DFT results

We ran r2SCAN+rVV10 on I41/amd Sn(100) on P4/mmm TiAl(101), fit 2 and found that its separation work is 2.22 J m⁻², its minimum distance across the interface d_min is 2.76 Å and its ΔΦ (Sn relative to TiAl) is -0.164 eV.